First-principles data

[DD-PBE0] interstitial molecular H2 in amorphous InGaZnO4 quenched at 3 K/ps (remark: a learned potential made the glass; not checked against measurements): standard deviation σ over sites neighbouring voids of the smallest single-jump energy barrier for H2 to form a metal–hydrogen bond and an OH group in the 0 charge state = 0.25 eV, std. dev. among sites neighboring voids of the lowest single-hop Ea for H2 migration (charge 0) = 0.38 eV
[B3LYP-D4/C-PCM] third TS in the Ge-Si bond-breaking reaction between OH⁻(aq) and the SiGe model cluster GeHF2-SiH3, 3 further explicit waters, etchant at 1 mol/L, associative path; at this point: H transfer: Ge–Si distance to the leaving group = 4.215 Å, magnitude of the imaginary vibrational frequency = 683 1/cm
[harmonic transition-state theory on optB88-vdW//rev-vdW-DF2] RuF5* + SiI3* → RuF4* + SiFI3* on Ru/Si-terminated RuSi(110) (CsCl-type) (remark: the same calculation in rev-vdW-DF2 missed its lab check on barriers; only an estimate, as no saddle converged; further bonds break past the saddle): lg(kf/s⁻¹) at 200 °C, site-normalised, unit coverages = 1.9, lg(kf/s⁻¹) at 300 °C, site-normalised, unit coverages = 3.4, lg(kf/s⁻¹) at 400 °C, site-normalised, unit coverages = 4.4, log10(k_rev/s⁻¹) at 300 °C, per site at unit coverages = 8.1
[DFT (LDA)] vdW heterojunction of 1L HfSe2 on 1L GaSe with antiparallel AbbA-CbA stacking order, sites lettered from the bottom, anions in capitals, strained to a common lattice (remark: not checked against measurements): stacking energy relative to AbbA BaC = -24.05 meV per unit cell, distance from the top atomic plane of the lower layer to the bottom atomic plane of the upper layer = 2.929 Å, potential step (top vacuum minus bottom vacuum) = -79.9 mV, frequency of the shearing vibration between rigid layers = 16.7 1/cm, layer-breathing phonon frequency with the layers treated as rigid = 28.4 1/cm
[harmonic transition-state theory on rev-vdW-DF2] on Ni(111), the step Ni(CH3NC(CH3)NCH2)(a) → Ni(a) + CH3NC(CH3)NCH2(a) (remark: this method missed its lab check on barriers): log10 k_fwd (s⁻¹) at 200 °C = 7.9, log10 k_fwd (s⁻¹) at 300 °C = 8.7, log10 k_fwd (s⁻¹) at 400 °C = 9.2, log10(k_rev/s⁻¹) at 300 °C, per site at unit coverages = 10.5
[rev-vdW-DF2//r2SCAN+rVV10] clean TiSi2(001) with the C54 structure, reaction Mo(cht)(CO)3 → Mo(cht)(CO)2* + CO* (Mo(cht)(CO)3 = tricarbonyl(cycloheptatriene)molybdenum), 1.57 nm² cell (remark: not checked against measurements; other bonds change too; the slab has a lower form): ΔEr for forming the adsorbed products from the non-interacting reactants = -3.05 eV
[DFT-r2SCAN] a-InGaZnO (In:Ga:Zn = 1:4:1), O atom (bonded to 1 In and 2 Ga at 1.79 to 2.18 Å), defect-free, quenched sample 2 (remark: such values missed their lab check; a learned potential made the glass): ¹⁷O quadrupole coupling constant (C_Q) = 5.00 MHz, asymmetry parameter η of the electric field gradient tensor = 0.52
[r2SCAN molecular dynamics] rearranged form of amorphous SiO2 with F, one impact of a neutral 25 eV Ar atom, incident along the normal, on a line that passes 0.81 Å from F at the top and 1.47 Å from Si 1.3 Å below the top, slab at 0 K (remark: the total energy wasn't well conserved; one trajectory, not a mean; a learned potential made the glass): maximum O recoil energy in the slab = 3.64 eV, maximum Si recoil energy in the slab = 3.84 eV, maximum F recoil energy in the slab = 7.10 eV
[rev-vdW-DF2] the reaction Si2H6* → SiH3SiH2* + H* on Mo(110) precovered with 4.5 N(CH3)2 per nm², 1.12 nm² cell (remark: this method missed its lab check on clean surfaces' barriers; the saddle is mainly another motion than the bond's breaking): apparent activation energy relative to the gas-phase reactant = 0.59 eV
[r2SCAN on r2SCAN+rVV10 geometries] bare NiSi(010), in the setting Pnma, whose b is the shortest axis, surface Ni atom (bonded to 5 Si, and to W of the adsorbate; 0.1 Å below the adsorbate-free surface's top heavy atom) beside reacted WCl6 (split into Cl4W (on Ni and Si) and 2 × Cl (on Si)), coverage 0.89 per nm² (remark: the thin slab distorts; the surface is metastable, as it has a lower form; other products may be lower): initial-state Bader charge of Ni (no core hole) = -0.34 e, atoms-in-molecules (AIM) charge on Ni with the core vacancy present and its charge counted = 0.00 e
[PBE0-D3(BJ)] gaseous SiH3N(CH3)2: minimum C-H distance = 1.090 Å, d_max(C-H) = 1.10 Å, C-N bond distance = 1.44 Å, Si-N bond distance = 1.72 Å, minimum Si-H distance = 1.490 Å, d_max(Si-H) = 1.50 Å
[r2SCAN+rVV10] NH2/NH-terminated amorphous Si3N4 (4.3 NH2/nm², 4.3 NH/nm²), reaction N-H* + MoCl5 → N-MoCl4* + HCl at a full inhibitor layer of butanoic acid (bound by nPrCOOH + NH2* → C4H7O2* + NH3; 4.3 per nm²), 1.16 nm² cell (remark: not checked against measurements; from a constrained structure, not a true saddle; its edge-sharing tetrahedra may be unusually reactive; one patch of a glass that a learned potential made; the slab has a lower form): ETS − E(separated reactants) = 1.18 eV, TS energy on the inhibited surface relative to that on the uninhibited surface, each at its best site = 2.18 eV